Simulation summary

crystal, space group, functional, remark, mean distance between the chromium site and the 3 closest atoms [Å]
CrFeSe2F2, Pm, rev-vdW-DF2, -, 2.090
Ti2Cr6C4AsP3, Cm, r²SCAN, doubtful, 2.072